Computed values

We ran RPBE//r2SCAN+rVV10 on the reaction CBr4(g) → CBr3* + Br* (dissociative adsorption) at two atoms of one trimer (bare As and bare As) on bare GaAs(111)B surface in its (2×2) phase (1.66 nm² slab cell) (remark: r2SCAN+rVV10 missed its lab check on barriers; a structure isn't fully relaxed; the path was followed in a higher electronic state) and found that its ΔE‡ (from the adsorbed state) is 1.65 eV, its E_TS − E(separated reactants) is 1.74 eV, its reverse activation barrier E_a(rev) is 1.36 eV and its energetic span δE, max(E_j − E_i) with state j after state i is 1.74 eV.
When Ni_{Zr} in monoclinic O2Zr in #14 (charge +1, spin 1/2, about C1 symmetry, nucleus: Zr with 7 O at 2.03 to 2.47 Å, 2.47 Å from the atom with the most spin) is calculated with HSE06 (remark: hardly checked against measurements for such a metal; a lower, rearranged state exists; the isotropic part is numerically unsure by about 3 MHz; the isotropic part lacks core polarization), the smallest-magnitude principal value of the ⁹¹Zr hyperfine tensor is 5.94 MHz, the ⁹¹Zr hyperfine interaction tensor eigenvalue of second-largest magnitude is 6.33 MHz and the ⁹¹Zr hyperfine interaction tensor eigenvalue of greatest magnitude is 7.19 MHz.
We ran LAK with a full core hole on r2SCAN geometries on an O atom (neighbours In at 2.06 Å (which has 6 O), In at 2.06 Å (5 O), In at 2.17 Å (6 O)) in amorphous In-Ga oxide (In:Ga = 3:1) (defect-free, quenched sample 8, 1 eV broadening, energy scale calibrated to ZnO's measured peak) (remark: such values missed their lab check; a learned potential made the glass) and found that its O K-edge absorption onset at a cross section of 0.25 Mb is 531.29 eV, its centre of gravity of the oxygen K-edge X-ray absorption spectrum over 528–548 eV is 538.47 eV, its O K-edge NEXAFS peak position (1st of 3) is 533.4 eV, its energy of the 2nd of 3 peaks in the O K-edge XANES is 539.2 eV and its photon energy at the 3rd of 3 O K-edge absorption maxima is 542.0 eV.
We ran harmonic transition-state theory on rev-vdW-DF2 on the reaction Al(N(CH3)2)(iPr-amd)* → Al(iPr-amd)* + N(CH3)2* on Al/Cu-terminated θ-CuAl2(101) (iPr-amd: N,N'-diisopropylacetamidinate) (remark: this method missed its lab check on barriers) and found that its log10(k_1/s⁻¹), forward step, T = 200 °C is 5.7, its log10(k_1/s⁻¹), forward step, T = 300 °C is 7.2, its log10(k_1/s⁻¹), forward step, T = 400 °C is 8.2 and its base-10 logarithm of the per-site reverse rate constant in s⁻¹ at 300 °C and unit coverages is 10.1.
We ran rev-vdW-DF2 on the reaction Al(CH3CH(CH2)CH3)(Me-amd)* → Al(CH3CH(CH2)CH3)* + Me-amd* on Al-terminated NiAl(100) (Me-amd: N,N'-dimethylacetamidinate) (remark: DFT didn't follow the whole path) and found that its transition-state Al–N bond length for the bond being broken is 1.97 Å, its magnitude of the imaginary frequency at the transition state in the rigid-slab approximation is 84 1/cm and its ΔE_ZPE‡ for the forward reaction is -0.04 eV.
When a W atom (bonded to 1 N at 1.93 Å, 1 O at 2.03 Å and 6 W at 2.57 to 3.47 Å; bonded to the added N; in the electrode's outer plane that the polarization points towards) at N on O's site (in the electrode's outer plane that the polarization points towards) in a stack of orthorhombic Hf0.5Zr0.5O2 capacitor with W(001) electrodes and 6.0 excess oxygen atoms per nm² is calculated with LAK ΔSCF on r2SCAN geometries (remark: atoms' shifts narrowly missed their lab check; one small model of the interface; the stack has a lower, rebuilt form; includes a wider rearrangement of the stack; atoms move off their sites), the W 4f7/2 XPS peak position in binding energy (E_F = 0, calibrated to one measured peak) is 31.43 eV and the W 4f CLS vs. the average BE in the defect-free electrode interior is 0.39 eV.
When one impact of a neutral 15 eV Ar atom on p(2×2) asymmetric-dimer model of clean Si(100) (θ_i = 0° from the normal, aim point 0.1 Å off the topmost Si, impact parameter b = 0.10 Å (top Si) and 1.82 Å (Si, 1.4 Å deep), T_slab = 0 K) is calculated with r2SCAN+rVV10 on r2SCAN geometries (remark: not checked against measurements; not converged with the k-mesh; one trajectory, not a mean), the total-energy difference, final state (relaxed slab, departed species at rest) minus initial state (undisturbed slab, free projectile) is 1.12 eV.
When an O atom (bonded to 1 In and 2 Ga; 2.72 Å from the defect) at interstitial H (charge -1; as H on metal; nearest metals Ga at 1.6 Å, In at 2.3 Å, Ga at 3.0 Å, In at 3.1 Å and Ga at 3.2 Å) in amorphous indium-gallium oxide (1:5 In:Ga) is calculated with LAK on r2SCAN geometries (remark: such values missed their lab check; a learned potential made the glass; usually not the lowest form at this charge), the NQCC C_Q for ¹⁷O is 5.34 MHz.
When gaseous BMe2(OMe) (name: methoxydimethylborane) is calculated with binary-encounter-Bethe (BEB) theory on Hartree-Fock orbitals with an ωB97M-V threshold (remark: this method missed its lab check), the maximum total electron-impact ionization cross section is 11.8 Å².
When In2O3 (Ia-3) with Lu on 1.56% of the In sites (4.8×10²⁰ cm⁻³) (periodic array of neutral dopants, site beside 6 O, at the undoped r2SCAN lattice, site symmetry 2, no spin-orbit coupling) is calculated with TASK on r2SCAN geometries (remark: not checked against measurements; another form is close in energy, and other methods may prefer it), the free carriers per dopant in the host bands is 0.00.
We ran binary-encounter-Bethe (BEB) theory on G0W0 levels//ωB97X-D3(BJ) on gaseous Sn(tBu)(NMe2)2 (name: (tert-butyl)bis(dimethylamido)tin) (remark: not checked against measurements) and found that its total cross section for ionization by electron impact at 8 eV is 0.252 Å², its total cross section for ionization by electron impact at 10 eV is 1.35 Å², its total cross section for ionization by electron impact at 12 eV is 2.81 Å², its total cross section for ionization by electron impact at 15 eV is 6.29 Å², its total cross section for ionization by electron impact at 20 eV is 14.1 Å² and its total cross section for ionization by electron impact at 30 eV is 25.0 Å².
When the band of the bend of OH bonded to Si (mixed with the Si-O stretch of OH bonded to Si; the 2nd highest in wavenumber of 3 such; one mode per cell) at the reacting site before the step O-H* + O-Hf(OH)3* → (O)2Hf(OH)2* + H2O (earlier: HfCl4 binds at O-H and loses Cl as HCl, then H2O replaces the grafted group's Cl with OH, releasing HCl (three times)) on amorphous SiO2 with 4.1 OH per nm² (1.5 nm² cell) is calculated with GGA-PBEsol (remark: such values missed their lab check in r2SCAN+rVV10; one small patch, and a learned potential made the glass), the band position (harmonic approximation) is 1025 1/cm.
When interstitial F diffusion in MoN in #62 (F at the maximum of the energy profile for [010] diffusion, with 2 Mo and 2 N as neighbors) is calculated with r²SCAN, the shortest F-Mo interatomic distance is 1.90 Å, the shortest F-N interatomic distance is 2.07 Å, the d(F–nearest ideal N site) is 1.55 Å and the F hop length is 1.80 Å.
When the band of the symmetric C-H stretch of CH3 bonded to Al (one mode per cell) at the reacting site before the step Cl* + AlMe2* → AlMe2Cl (earlier: AlMe2Cl monomer dissociates at its bond to Cl) on clean (111) surface of rhodium (lateral cell size 1.0 nm²) is calculated with GGA-PBEsol (remark: not checked against measurements), the IR intensity per cell from the dynamic dipole normal to the surface is 2.1 km/mol.
We ran transition-state theory on PBEsol with r2SCAN+rVV10's prefactor on a single Hf adatom at a close-packed step of Cu(100) (remark: the same calculation in r2SCAN+rVV10 missed its lab check on barriers; the adatom is metastable, as it's lower once it enters or rearranges the surface; the prefactor is assumed, and may be tenfold off) and found that its interlayer mass-transport rate per path, exchange mechanism, downward, at 25 °C is 2.3e+07 s⁻¹, its interlayer mass-transport rate per path, exchange mechanism, downward, at 100 °C is 2.2e+08 s⁻¹, its interlayer mass-transport rate per path, exchange mechanism, downward, at 250 °C is 2.9e+09 s⁻¹ and its interlayer mass-transport rate per path, exchange mechanism, downward, at 400 °C is 1.2e+10 s⁻¹.
We ran HSE06 ΔSCF on r2SCAN geometries on an In atom (neighbours O at 2.05, 2.12, 2.15, 2.15, 2.25 and 2.28 Å; nearest metal Zn at 3.18 Å) in amorphous In-Zn oxide (In:Zn = 5:1) (defect-free, quenched sample 6) (remark: not checked against measurements; a learned potential made the glass) and found that its In 3d core-level binding energy shift relative to the In average in the defect-free film is -0.34 eV.